Simulation summary

## orthorhombic Fr2CrVS4 in Fddd
r2SCAN+rVV10 results
V_zz(Fr): 11.2 ×10²¹ V/m²
EFG asymmetry parameter η at the Fr site: 0.74
V_zz(Cr): 3.54 ×10²¹ V/m²
EFG asymmetry parameter η at the Cr site: 0.40
magnitude of the Cr quadrupole coupling constant: 12.8 MHz
highest Cr NQR frequency: 6.59 MHz